Simulation summary

compound, space group, theory, colour CIELAB (L*), colour CIELAB (a*), colour CIELAB (b*), colour CIELAB (C*)
Fe2MoSi, P4/mmm, r2SCAN, 80, -1, 5, 5
yttrium nickel rhodium silicide YNiRh2Si2, "Imma, No. 74", r2SCAN, 75, 2, 6, 6
Mg-Mo-Ru compound Mg2MoRu, "P4mm, No. 99", r2SCAN, 80, -2, -2, 3
holmium copper germanide HoCu2Ge2, "I4/mmm, No. 139", r2SCAN, 75, 4, 0.00, 4